Simulation summary

1. AlN, point defect Sn_i, at the global minimum of its migration energy profile: PBEsol (remark: depends on the cell's size; a rival form or path lies close; not checked against measurements) lowest principal value of the force dipole tensor at defect charge q = 0 (positive when it dilates the crystal) 29.3 eV, median of the three elastic dipole tensor eigenvalues for the defect with charge 0 (positive when the crystal tends to expand) 34.6 eV, largest eigenvalue of the defect force-dipole tensor at charge 0 (positive when the defect expands the lattice) 38.8 eV
2. Mg in place of one Pd atom in the top plane of the Pd(100) surface: r2SCAN+rVV10 on rescaled rev-vdW-DF2 geometries (remark: the same calculation in rev-vdW-DF2 missed its lab check on pure metals) substitutional energy of Mg at the Pd site (μ_Mg and μ_Pd from the pure solids) -2.10 eV, energy change on moving the impurity to this site from an equivalent site 3.9 Å below the surface 0.04 eV
3. Si [Fd-3m, cubic], compression ∥ [100], all other σ_ij = 0: PBEsol compressive Cauchy stress at a compressive strain of 12% 9.22 GPa, compressive Cauchy stress at a compressive strain of 14% 9.61 GPa, compressive Cauchy stress at a compressive strain of 16% 9.80 GPa, compressive Cauchy stress at a compressive strain of 18% 9.70 GPa, compressive Cauchy stress at a compressive strain of 20% 9.60 GPa, compressive Cauchy stress at a compressive strain of 22% 9.21 GPa
4. arsenic incorporated at one Al lattice site 4.7 Å beneath the Al-terminated (001) surface of CuAl2 (θ): r2SCAN+rVV10 on rescaled rev-vdW-DF2 geometries (remark: the same calculation in rev-vdW-DF2 missed its lab check on pure metals) substitution energy of As for Al (As referenced to gas-phase AsH3 minus 3/2 H2, Al to solid Al) 0.04 eV